PBEsol ΔSCF on r²SCAN+rVV10 geometries predicts that a surface Mg atom (bonded to 5 O, and to Si of the adsorbate; 0.1 Å above the adsorbate-free surface's top heavy atom) beside the adsorbed product of the step Si2Cl6 → SiCl3* + SiCl3* (SiCl3 = trichlorosilyl) on clean (100) surface of MgO (surface concentration Γ = 0.71 nm⁻²) (remark: its lab check passed, but had no case like this; the product may have lower forms) has a magnesium 2p3/2 core-electron binding energy shift (ΔCEBE) from the same level in the substrate of 0.57 eV.